We ran DFT (PBE) on Hf2NiCu (Amm2) (+0.5% biaxial strain in the (001) plane) and found that its V/N is 17 Å³ per atom.
When PtPd₂ (P3̄m1, no. 164) is calculated with MACE-MPA-0 (machine-learned potential), the formation energy per atom is 0.0 eV per atom.